First-principles data

Crystal; Space group; System; Theory; Remark; Mean electronic relative permittivity; Long-wavelength refractive index (mean over directions)
NaAg3SnSe4; P-43m; -; r2SCAN meta-GGA; doubtful; 5.469; 2.339
MgZn7O8; No. 156; +3% (0001) biaxial strain, out-of-plane dimension fixed; r2SCAN+D3(BJ); -; 4.146; 2.036